First-principles data

Task: estimate the r2SCAN+U result for CaFeV(P2O7)2 (space group #1).
Answer: elastic tensor component C44 55.8 GPa, elastic tensor component C55 33.5 GPa, elastic tensor component C66 30.9 GPa, elastic tensor component C14 -1.4 GPa, elastic tensor component C15 -1.0 GPa and elastic tensor component C16 15.5 GPa

Q: What does r2SCAN+rVV10 give for SnGe3Te4 (space group #47)?
A: The elastic tensor component C44 is 19.9 GPa, the elastic tensor component C55 is 79.8 GPa and the elastic tensor component C66 is 26.6 GPa.

Task: estimate the r²SCAN result for Y2Mn2Ga2C (space group #12).
Answer: elastic tensor component C44 93.0 GPa, elastic tensor component C55 70.3 GPa, elastic tensor component C66 67.2 GPa, elastic tensor component C15 10.2 GPa, elastic tensor component C25 -6.2 GPa and elastic tensor component C35 2.7 GPa

Q: What does r²SCAN give for V3WAl2C2 (space group #156)?
A: The elastic tensor component C11 is 365 GPa, the elastic tensor component C12 is 82.5 GPa, the elastic tensor component C13 is 132 GPa, the elastic tensor component C33 is 344 GPa, the elastic tensor component C44 is 159 GPa and the elastic tensor component C14 is 0.7 GPa.

Q: What does r²SCAN give for Ag2BiO3 (space group Pnn2)?
A: The elastic tensor component C44 is 18.3 GPa, the elastic tensor component C55 is 2.2 GPa and the elastic tensor component C66 is 19.5 GPa.

Task: estimate the r²SCAN result for YRhSn (space group #189).
Answer: elastic tensor component C11 181 GPa, elastic tensor component C12 79.7 GPa, elastic tensor component C13 97.8 GPa, elastic tensor component C33 134 GPa and elastic tensor component C44 54.2 GPa

Q: What does r2SCAN+rVV10 give for RbSc5Te8 (space group #12)?
A: The elastic tensor component C44 is 20.7 GPa, the elastic tensor component C55 is 20.1 GPa, the elastic tensor component C66 is 20.4 GPa, the elastic tensor component C15 is 1.3 GPa, the elastic tensor component C25 is 3.2 GPa and the elastic tensor component C35 is 5.6 GPa.

Task: estimate the r²SCAN result for Pd2PtAu (space group R-3m).
Answer: elastic tensor component C11 271 GPa, elastic tensor component C12 151 GPa, elastic tensor component C13 152 GPa, elastic tensor component C33 281 GPa, elastic tensor component C44 42.0 GPa and elastic tensor component C14 18.3 GPa

Task: estimate the r²SCAN result for neodymium orthoantimonate (space group #14).
Answer: elastic tensor component C46 -1.5 GPa

Q: What does r²SCAN give for aluminium monoxycarbide (space group #33)?
A: The elastic tensor component C11 is 320 GPa, the elastic tensor component C12 is 100 GPa, the elastic tensor component C13 is 110 GPa, the elastic tensor component C22 is 312 GPa, the elastic tensor component C23 is 81.2 GPa and the elastic tensor component C33 is 277 GPa.

Q: What does r²SCAN give for Mo2CrB2 (space group #127)?
A: The elastic tensor component C11 is 524 GPa, the elastic tensor component C12 is 160 GPa, the elastic tensor component C13 is 176 GPa, the elastic tensor component C33 is 546 GPa, the elastic tensor component C44 is 229 GPa and the elastic tensor component C66 is 186 GPa.

Q: What does r²SCAN give for PdSe2S2 (space group #2)?
A: The elastic tensor component C11 is 76.6 GPa, the elastic tensor component C12 is 24.8 GPa, the elastic tensor component C13 is 24.4 GPa, the elastic tensor component C22 is 63.0 GPa, the elastic tensor component C23 is 26.2 GPa and the elastic tensor component C33 is 86.9 GPa.

Task: estimate the r²SCAN result for Ca4PdPt2 (space group R-3m).
Answer: elastic tensor component C11 90.0 GPa, elastic tensor component C12 41.4 GPa, elastic tensor component C13 41.0 GPa, elastic tensor component C33 84.3 GPa, elastic tensor component C44 30.7 GPa and elastic tensor component C14 5.6 GPa

Q: What does r²SCAN give for TiCu4Zn (space group Pmmm)?
A: The elastic tensor component C11 is 214 GPa, the elastic tensor component C12 is 138 GPa, the elastic tensor component C13 is 75.8 GPa, the elastic tensor component C22 is 174 GPa, the elastic tensor component C23 is 136 GPa and the elastic tensor component C33 is 216 GPa.

Q: What does r²SCAN give for AgAu5Ga2 (space group #71)?
A: The elastic tensor component C11 is 113 GPa, the elastic tensor component C12 is 110 GPa, the elastic tensor component C13 is 91.1 GPa, the elastic tensor component C22 is 171 GPa, the elastic tensor component C23 is 135 GPa and the elastic tensor component C33 is 156 GPa.

Q: What does r2SCAN+rVV10 give for Sr2In3Bi3 (space group Pmmm)?
A: The elastic tensor component C44 is 18.6 GPa, the elastic tensor component C55 is 21.3 GPa and the elastic tensor component C66 is 26.6 GPa.